First-principles data

Q: What does HSE06 give for the neutral point defect Sc$_\text{Zn}$ (12-fold site) in ScZn$_2$ (space group P6$_3$/mmc, no. 194) (simulation box of 36 atoms)?
A: The N(E) within ~0.4 eV of E$_F$ is 0.560 states/eV per atom.

Q: What does LDA give for the point defect Pt$_\text{Mn}$ in β-NiMn (substitution level 1/16)?
A: The N(E) within ~0.4 eV of E$_F$ is 0.908 states/eV per atom, the spin polarisation in the vicinity of the Fermi level is -21.46 %, the total spin moment per cell is 64.98 Bohr magnetons and the maximum local spin moment is 3.409 Bohr magnetons.

Q: What does PBEsol give for a neutral Ti vacancy (site 2 of 2) in Ba3Ti4O9 (space group R-3m) (32-atom cell)?
A: The N(E) within ~0.4 eV of E$_F$ is 0.349 states/eV per atom, the spin polarisation in the vicinity of the Fermi level is 22.25 %, the total spin moment per cell is 3.176 Bohr magnetons and the maximum local spin moment is 0.452 Bohr magnetons.

Q: What does r²SCAN give for Ru_{Fe} in tetragonal Pt₆FeCr (space group #123) (1 in 4)?
A: The N(E) within ~0.4 eV of E$_F$ is 0.969 states/eV per atom, the spin polarisation in the vicinity of the Fermi level is 28.29 %, the total spin moment per cell is 32.07 Bohr magnetons and the maximum local spin moment is 3.550 Bohr magnetons.

Q: What does SCAN give for Fe$_5$Al$_8$ (space group I$\bar{4}$3m, no. 217)?
A: The N(E) within ~0.4 eV of E$_F$ is 0.347 states/eV per atom, the spin polarisation in the vicinity of the Fermi level is -32.41 % and the maximum local spin moment is 2.131 Bohr magnetons.

Task: estimate the BEEF-vdW result for Ca$_3$Rh$_8$In (space group R3m, no. 160).
Answer: N(E) within ~0.4 eV of E$_F$ 1.018 states/eV per atom

Task: estimate the vdW-DF2 result for La$_2$BiO$_2$ (space group Fmmm, no. 69).
Answer: N(E) within ~0.4 eV of E$_F$ 0.175 states/eV per atom

Task: estimate the r²SCAN result for a neutral In vacancy in In2TaNbN4 (space group P-6m2) (32-atom cell).
Answer: N(E) within ~0.4 eV of E$_F$ 0.278 states/eV per atom

Task: estimate the HSE06 result for the neutral point defect La$_\text{Ru}$ (7-fold site) in La$_8$Ru$_3$Pt$_2$ (space group P$\bar{1}$, no. 2) (simulation box of 26 atoms).
Answer: N(E) within ~0.4 eV of E$_F$ 0.692 states/eV per atom

Task: estimate the HISS result for a neutral Ta vacancy (14-fold site) in Ta3W4 (space group I4/mmm) (35-atom cell).
Answer: N(E) within ~0.4 eV of E$_F$ 0.534 states/eV per atom

Q: What does BEEF-vdW give for Hf substituting for Zr in Zr2Ni2GeSb (space group Fdd2) (1 in 8)?
A: The N(E) within ~0.4 eV of E$_F$ is 0.409 states/eV per atom.

Q: What does HSE06 give for V2Pd5 (space group C2/c)?
A: The N(E) within ~0.4 eV of E$_F$ is 0.459 states/eV per atom, the spin polarisation in the vicinity of the Fermi level is 23.11 % and the maximum local spin moment is 2.092 Bohr magnetons.

Task: estimate the HSE06 result for the point defect Li$_\text{Fe}$ in L12 Fe$_3$Pt (space group Pm$\bar{3}$m, no. 221) (substitution level 1/24) (remark: doubtful: the cells may differ in a second way, such as a distortion that only some of them made, so their differences needn't come from the stated change).
Answer: N(E) within ~0.4 eV of E$_F$ 0.351 states/eV per atom and spin polarisation in the vicinity of the Fermi level -48.35 %

Q: What does r²SCAN give for Ti$_2$IrNiCu$_2$Al$_2$ (space group P$\bar{4}$m2, no. 115)?
A: The N(E) within ~0.4 eV of E$_F$ is 0.538 states/eV per atom.

Q: What does PBEsol+SOC give for Sc substituting for Ba (site 2 of 2) in 6H-BaFeO3 (space group P63/mmc) (1 in 6)?
A: The N(E) within ~0.4 eV of E$_F$ is 0.342 states/eV per atom, the total spin moment per cell is 18.97 Bohr magnetons, the maximum local spin moment is 3.630 Bohr magnetons and the largest single-atom μ$_{orb}$ (magnitude) is 0.042 Bohr magnetons.

Q: What does HSE06 give for the point defect Ti$_\text{Ta}$ in Ba$_3$LaTa$_2$O$_9$ (space group P$\bar{3}$m1, no. 164) (substitution level 1/6)?
A: The N(E) within ~0.4 eV of E$_F$ is 0.186 states/eV per atom.

Task: estimate the GAM result for Ca2Zn3Ga4Si (space group P-4m2).
Answer: N(E) within ~0.4 eV of E$_F$ 0.269 states/eV per atom

Task: estimate the optB88-vdW result for PtAl4Si (space group P4/mmm).
Answer: N(E) within ~0.4 eV of E$_F$ 0.294 states/eV per atom

Q: What does optB88-vdW give for La$_2$Pd$_2$Pt$_2$AgGa$_3$ (space group I2$_1$2$_1$2$_1$, no. 24)?
A: The N(E) within ~0.4 eV of E$_F$ is 0.580 states/eV per atom.

Task: estimate the PBEsol result for the point defect Mn$_\text{Fe}$ in CrFe$_2$Ni$_9$ (space group P4/mmm, no. 123) (substitution level 1/8).
Answer: N(E) within ~0.4 eV of E$_F$ 1.016 states/eV per atom, spin polarisation in the vicinity of the Fermi level -5.35 %, total spin moment per cell 46.22 Bohr magnetons and maximum local spin moment 3.277 Bohr magnetons

Q: What does HSE06 give for Ca$_2$AuNi$_3$Ge$_4$ (space group P$\bar{4}$m2, no. 115)?
A: The N(E) within ~0.4 eV of E$_F$ is 0.370 states/eV per atom.

Q: What does r2SCAN+SOC give for the point defect Cl$_\text{O}$ in Rb$_2$AcOsO$_6$ (space group Fm$\bar{3}$m, no. 225) (dopant: Cl, 4.17%)?
A: The N(E) within ~0.4 eV of E$_F$ is 0.449 states/eV per atom.

Task: estimate the MGGAC result for Pd substituting for Ni in Ru3NiAl4 (space group Pmmm) (1 in 4).
Answer: N(E) within ~0.4 eV of E$_F$ 0.454 states/eV per atom

Q: What does r2SCAN+SOC give for the neutral point defect V$_\text{Si}$ in RuAl$_6$Si$_2$ (space group P31m, no. 157) (simulation box of 27 atoms)?
A: The N(E) within ~0.4 eV of E$_F$ is 0.344 states/eV per atom.

Task: estimate the HISS result for TiCu$_7$Al$_5$ (space group C2, no. 5).
Answer: N(E) within ~0.4 eV of E$_F$ 0.233 states/eV per atom

Q: What does HSE06 give for the neutral point defect Al$_\text{i}$ in La$_{14}$InAl (space group P4/mmm, no. 123) (simulation box of 32 atoms)?
A: The N(E) within ~0.4 eV of E$_F$ is 1.045 states/eV per atom.

Task: estimate the r2SCAN+D3(BJ) result for the point defect Nb$_\text{Zr}$ in YZr$_2$Ga$_9$ (space group P4/mmm, no. 123) (substitution level 1/4).
Answer: N(E) within ~0.4 eV of E$_F$ 0.378 states/eV per atom

Q: What does PBEsol give for a neutral Bi interstitial in La6GeBi2Te3 (space group C2/m) (36-atom cell)?
A: The N(E) within ~0.4 eV of E$_F$ is 0.421 states/eV per atom.

Q: What does r²SCAN give for Ru4FeAl5 (space group P4/mmm)?
A: The N(E) within ~0.4 eV of E$_F$ is 0.590 states/eV per atom, the spin polarisation in the vicinity of the Fermi level is -13.51 % and the maximum local spin moment is 2.421 Bohr magnetons.

Q: What does r²SCAN give for the neutral point defect As$_\text{N}$ in In$_3$GaN$_2$As$_2$ (space group Cmm2, no. 35) (simulation box of 32 atoms)?
A: The N(E) within ~0.4 eV of E$_F$ is 0.117 states/eV per atom.

Q: What does HISS give for a neutral Au vacancy (site 1 of 2) in Zr3Ti3Au2 (space group Pmm2) (32-atom cell)?
A: The N(E) within ~0.4 eV of E$_F$ is 0.582 states/eV per atom.

Q: What does vdW-DF3-opt1 give for Mo substituting for Ta in Ta2GaC MAX phase (space group P63/mmc) (1 in 16)?
A: The N(E) within ~0.4 eV of E$_F$ is 0.376 states/eV per atom.